First-principles data

At the HSE06@PBE level, the (100) surface plane of PbSn$_3$O$_8$ [Cmmm] (thickness t = 10.2 Å) shows an electron affinity of 6.8 eV.
According to PBE, the (010) surface plane of Al$_2$PSb [Cm] (thickness t = 6.2 Å) has an electron affinity of 5.0 eV.
According to r2SCAN, the (010) surface plane of příbramite (copper antimony diselenide) [Pnma] (thickness t = 6.1 Å) has an electron affinity of 4.2 eV. Experiment gives CuSbSe2 (Pnma) an electron affinity of 3.84 eV (hydrazine solution-processed film, from valence band edge plus gap).
At the HSE06@PBE level, the (110) surface plane of lithium tetrafluoroaluminate (LiAlF$_4$) [P$\bar{4}$3m] (thickness t = 11.7 Å) shows an electron affinity of 2.7 eV.
At the PBE level, the (110) surface of Pb2SeTe [Pmc21] (6.3 Å film) shows an electron affinity of 3.5 eV.
According to r2SCAN, the (111) surface plane of vacancy-ordered double perovskite cesium tellurium chloride (thickness t = 18.1 Å) has an electron affinity of 3.3 eV.
According to PBEsol, the (11$\bar{2}$0) surface plane of GaAl$_2$As$_3$ [P3m1] (thickness t = 10.0 Å) has an electron affinity of 4.5 eV.
At the PBEsol level, the (11$\bar{2}$0) surface plane of Li$_2$SbNbO$_6$ [R$\bar{3}$] (thickness t = 10.3 Å) shows an electron affinity of 5.0 eV.
According to PBEsol, the (11$\bar{2}$0) surface plane of GaAlN$_2$ [P3m1] (thickness t = 9.4 Å) has an electron affinity of 3.5 eV.
According to TPSS, a (001) thin film of scandium nitride (ScN) (thickness ~9 Å, In replacing the outermost Sc atoms) has an electron affinity of 3.5 eV.
At the optB86b-vdW level, a sheet of WMoS2Se2 [Cm] (3 layers) (remark: doubtful) shows an electron affinity of 3.8 eV.
At the optB88-vdW level, an ultrathin sheet of PtPBr [P3m1] (3-layer) (remark: doubtful) shows an electron affinity of 4.8 eV.
According to PBEsol, a (101) film of RbInTe2 (about 8 Å thick, with K for the outermost Rb) has an electron affinity of 3.4 eV.
At the MS2 level, an ultrathin sheet of mercuric sulfate (HgSO$_4$) shows an electron affinity of 5.0 eV.
At the r2SCAN level, the (11-20) surface of In2GaPAs2 [P3m1] (6.3 Å film) shows an electron affinity of 4.5 eV.
According to LDA, a neutral Sb-on-Bi antisite defect (Sb$_\text{Bi}$) (next to 1 Se and 5 Te) in a sheet of Bi$_3$SbSeSTe$_4$ (20-atom simulation cell) (remark: doubtful) has an electron affinity of 4.5 eV.
According to LDA, an ultrathin sheet of gallium(II) sulfide (GaS) has an electron affinity of 4.1 eV.
At the PBE level, the (11$\bar{2}$0) surface plane of GaInAsBi [R3m] (thickness t = 6.7 Å) shows an electron affinity of 4.2 eV.
According to PBE0@PBE, the (001) surface plane of BaSeS$_3$ [P2$_1$/m] (thickness t = 20.4 Å) has an electron affinity of 3.3 eV.
At the LAK level, a (100)-oriented surface of Cd₃SSeTe [Imm2, orthorhombic] (8.9-Å-thick slab) shows an electron affinity of 4.1 eV.
According to PBE, the (001) surface of ZnSnO3 [C2/m] (11.6 Å film) has an electron affinity of 6.0 eV.
According to LDA, the (11$\bar{2}$0) surface plane of LiNbO3-type lithium tantalate (thickness t = 10.3 Å) has an electron affinity of 3.8 eV.
At the HSE06@PBE level, the (010) surface of Ga3AlP2As2 [Cm] (7.9 Å film) shows an electron affinity of 3.9 eV.
At the LDA level, the (10$\bar{1}$0) surface plane of wurtzite cadmium selenide (thickness t = 15.2 Å) shows an electron affinity of 5.1 eV. In experiments on CdSe (hexagonal, P63mc), the electron affinity is 4.95 eV.
According to PBE, the (11$\bar{2}$0) surface plane of InAlPSb [P3m1] (thickness t = 6.5 Å) has an electron affinity of 4.3 eV.
According to HSE06@PBE, a sheet of Sn4SeS3 [Pm] (1 layer) has an electron affinity of 3.1 eV.
At the HSE06+D3(BJ) level, the (11$\bar{2}$0) surface plane of HgCd$_2$S$_2$Se [P3m1] (thickness t = 6.3 Å) shows an electron affinity of 4.0 eV.
At the PBE level, the (001) surface plane of PtSnSe [P2$_1$3] (thickness t = 12.7 Å) shows an electron affinity of 4.6 eV.
At the HSE06 level, an ultrathin sheet of Sn$_2$GeSe$_6$ [C2/m] (thickness 1 layer) shows an electron affinity of 5.3 eV.
According to r2SCAN+rVV10, an ultrathin sheet of 4H-tin disulfide (2-layer) has an electron affinity of 5.3 eV. As measured, SnS2 (P-3m1) has an electron affinity of 4.16 eV (single crystal, 300 K, slight surface contamination, possible band bending, XPS and IPES).
At the PBEsol level, the (11$\bar{2}$0) surface plane of GaAlP$_2$ [P3m1] (thickness t = 3.8 Å) shows an electron affinity of 3.9 eV.
According to PBE, the (110) surface plane of TiSnSe$_4$ [Imma] (thickness t = 5.2 Å) has an electron affinity of 5.1 eV.